formula & symmetry & method & remark & heat of formation [eV atom⁻¹] \\
\hline
rhombohedral calcium rhodium fluoride CaRhF6 & R-3 & vdW-DF-cx & doubtful: it includes the strain energy of another functional's geometry & -2.57 \\